Calculated properties

| crystal | space group | case | theory | remark | result |
|---|---|---|---|---|---|
| Bi4SeSTe4 | Pm | - | PET-OMAD-S+D3(BJ) (machine-learned potential) | - | Voigt–Reuss–Hill shear modulus 22.66 GPa; E_Hill 57.81 GPa; Hill-averaged Poisson ratio 0.276 |
| Cd3Hg3Se5Te | P3m1 | - | Stillinger-Weber (force field) | - | Voigt–Reuss–Hill shear modulus 22.34 GPa; E_Hill 58.29 GPa; single-crystal elastic constant C11 80.52 GPa; single-crystal elastic constant C12 33.98 GPa; single-crystal elastic constant C13 32.92 GPa; single-crystal elastic constant C33 87.41 GPa |
| Y4PtGa3 | Imm2 | - | PET-MAD-S 1.6 (machine-learned potential) | - | Voigt–Reuss–Hill shear modulus 32.67 GPa; E_Hill 84.87 GPa; Hill-averaged Poisson ratio 0.299; aggregate compressional wave velocity VP 4.120 km s⁻¹; shear sound speed (polycrystalline) 2.206 km s⁻¹; Debye characteristic temperature from elastic data 256.1 K |
| La2Ni3MnSi4 | P-4m2 | lattice parameters set to La2Ni3MnGe4 values | PET-OMat-S (machine-learned potential) | - | Voigt–Reuss–Hill shear modulus 46.66 GPa; E_Hill 117.0 GPa; single-crystal elastic constant C11 139.0 GPa; single-crystal elastic constant C12 33.40 GPa; single-crystal elastic constant C13 60.39 GPa; single-crystal elastic constant C33 125.9 GPa |
| Sn4SbAs2 | Ama2 | - | PET-OMat-S (machine-learned potential) | - | Voigt–Reuss–Hill shear modulus 5.42 GPa; E_Hill 15.32 GPa; maximum zone-centre vibrational frequency of the computational cell 186.3 cm^-1; ΔE vs. I-42m order 19.33 meV/atom; Hill-averaged Poisson ratio 0.413; aggregate compressional wave velocity VP 2.561 km s⁻¹ |
| FeMoS4Cl | P4/nmm | - | rVV10 | - | Voigt–Reuss–Hill shear modulus 8.14 GPa; E_Hill 22.06 GPa; maximum spin magnetic moment on a single atom 2.847 μ_B; Hill-averaged Poisson ratio 0.355 |
| Ni5SnAs2 | Immm | - | MACE-MPA-0 (machine-learned potential) | - | Voigt–Reuss–Hill shear modulus 49.75 GPa; E_Hill 132.9 GPa; Hill-averaged Poisson ratio 0.336; aggregate compressional wave velocity VP 4.893 km s⁻¹; shear sound speed (polycrystalline) 2.433 km s⁻¹; Debye characteristic temperature from elastic data 338.2 K |
| BeCu2ZrS4 | I-42m | - | SevenNet-0 (machine-learned potential) | - | Voigt–Reuss–Hill shear modulus 15.17 GPa; E_Hill 42.81 GPa; single-crystal elastic constant C11 101.1 GPa; single-crystal elastic constant C12 86.95 GPa; single-crystal elastic constant C13 69.95 GPa; single-crystal elastic constant C33 81.57 GPa |
| Sr2RhZn | Amm2 | - | SevenNet-l3i5 (machine-learned potential) | - | Voigt–Reuss–Hill shear modulus 14.03 GPa; E_Hill 37.51 GPa; energy relative to the R3m phase 138.4 meV/atom; Hill-averaged Poisson ratio 0.336; aggregate compressional wave velocity VP 3.339 km s⁻¹; shear sound speed (polycrystalline) 1.659 km s⁻¹ |
| LiNbCoAl | F-43m | - | PET-OMat-S (machine-learned potential) | - | Voigt–Reuss–Hill shear modulus 88.38 GPa; E_Hill 219.1 GPa; single-crystal elastic constant C11 242.6 GPa; single-crystal elastic constant C12 89.14 GPa; single-crystal elastic constant C44 97.11 GPa; Hill-averaged Poisson ratio 0.240 |
| Hg2Sn2STe3 | Pmmm | - | PET-OMAD-S (machine-learned potential) | - | Voigt–Reuss–Hill shear modulus 20.21 GPa; E_Hill 53.50 GPa; Hill-averaged Poisson ratio 0.324; aggregate compressional wave velocity VP 3.095 km s⁻¹; shear sound speed (polycrystalline) 1.581 km s⁻¹; Debye characteristic temperature from elastic data 175.7 K |
| CdHg3S4 | R3m | - | Stillinger-Weber (force field) | - | Voigt–Reuss–Hill shear modulus 27.98 GPa; E_Hill 73.64 GPa; single-crystal elastic constant C11 107.2 GPa; single-crystal elastic constant C12 47.57 GPa; single-crystal elastic constant C13 44.63 GPa; single-crystal elastic constant C33 111.5 GPa |
| HfZr2NbO8 | I4/mmm | - | MACE-MPA-0 (machine-learned potential) | - | Voigt–Reuss–Hill shear modulus 92.23 GPa; E_Hill 245.8 GPa; single-crystal elastic constant C11 534.7 GPa; single-crystal elastic constant C12 100.5 GPa; single-crystal elastic constant C13 98.29 GPa; single-crystal elastic constant C33 540.5 GPa |
| CoPtCu6 | P-6m2 | lattice parameters set to CoPtNi6 values | PET-OMat-S (machine-learned potential) | - | Voigt–Reuss–Hill shear modulus 64.18 GPa; E_Hill 175.5 GPa; single-crystal elastic constant C11 321.1 GPa; single-crystal elastic constant C12 201.9 GPa; single-crystal elastic constant C13 146.0 GPa; single-crystal elastic constant C33 351.4 GPa |
| Ge4Si7C | Pm | - | PET-OMAD-S (machine-learned potential) | - | Voigt–Reuss–Hill shear modulus 50.36 GPa; E_Hill 127.2 GPa; Hill-averaged Poisson ratio 0.263; hardness (Vickers, empirical estimate) 7.604 GPa; aggregate compressional wave velocity VP 6.541 km s⁻¹; shear sound speed (polycrystalline) 3.708 km s⁻¹ |
| Ge2SnS3 | P-3m1 | - | PBEsol | - | Voigt–Reuss–Hill shear modulus 43.87 GPa; E_Hill 108.3 GPa; single-crystal elastic constant C11 120.8 GPa; single-crystal elastic constant C12 28.16 GPa; single-crystal elastic constant C13 51.29 GPa; single-crystal elastic constant C33 109.5 GPa |
| Ga4Al3N4As3 | R3m | - | PET-OMAD-S (machine-learned potential) | - | Voigt–Reuss–Hill shear modulus 36.05 GPa; E_Hill 96.75 GPa; single-crystal elastic constant C11 135.5 GPa; single-crystal elastic constant C12 73.99 GPa; single-crystal elastic constant C13 72.08 GPa; single-crystal elastic constant C33 233.0 GPa |
| Cu2ZnSiS2Te2 | C2 | - | PET-MAD-S 1.6 (machine-learned potential) | - | Voigt–Reuss–Hill shear modulus 30.89 GPa; E_Hill 80.20 GPa; Hill-averaged Poisson ratio 0.298; aggregate compressional wave velocity VP 4.578 km s⁻¹; shear sound speed (polycrystalline) 2.455 km s⁻¹; Debye characteristic temperature from elastic data 291.9 K |
| Ti3Mo5 | P4/mmm | - | PET-MAD-S 1.6 (machine-learned potential) | - | Voigt–Reuss–Hill shear modulus 55.10 GPa; E_Hill 148.1 GPa; energy relative to the Cmmm phase -46.67 meV/atom; Hill-averaged Poisson ratio 0.344; aggregate compressional wave velocity VP 5.343 km s⁻¹; shear sound speed (polycrystalline) 2.608 km s⁻¹ |
| SrPdF6 | R-3 | - | r²SCAN | - | Voigt–Reuss–Hill shear modulus 8.17 GPa; E_Hill 21.95 GPa; single-crystal elastic constant C11 34.40 GPa; single-crystal elastic constant C12 13.74 GPa; single-crystal elastic constant C13 17.98 GPa |
| InGa2Al3As6 | P3m1 | - | r²SCAN | - | Voigt–Reuss–Hill shear modulus 41.36 GPa; E_Hill 103.9 GPa; single-crystal elastic constant C11 130.8 GPa; single-crystal elastic constant C12 46.99 GPa; single-crystal elastic constant C13 31.94 GPa |
| ZrSi3C4 | Amm2 | - | MACE-MPA-0 (machine-learned potential) | - | Voigt–Reuss–Hill shear modulus 54.89 GPa; E_Hill 150.1 GPa; Hill-averaged Poisson ratio 0.368; aggregate compressional wave velocity VP 8.209 km s⁻¹; shear sound speed (polycrystalline) 3.755 km s⁻¹; Debye characteristic temperature from elastic data 551.6 K |
| Zr3GeP | Cmcm | - | PET-MAD-S 1.6 (machine-learned potential) | doubtful: it relaxed to a cell whose proportions differ from the given one's by over 8% | Voigt–Reuss–Hill shear modulus 51.11 GPa; E_Hill 133.5 GPa; Hill-averaged Poisson ratio 0.306; aggregate compressional wave velocity VP 5.437 km s⁻¹; shear sound speed (polycrystalline) 2.873 km s⁻¹; Debye characteristic temperature from elastic data 350.9 K |
| SnSi7 | P-4m2 | lattice parameters set to GeSi7 values | PET-OMAD-S (machine-learned potential) | - | Voigt–Reuss–Hill shear modulus 39.41 GPa; E_Hill 104.9 GPa; single-crystal elastic constant C11 164.2 GPa; single-crystal elastic constant C12 63.16 GPa; single-crystal elastic constant C13 84.55 GPa; single-crystal elastic constant C33 136.5 GPa |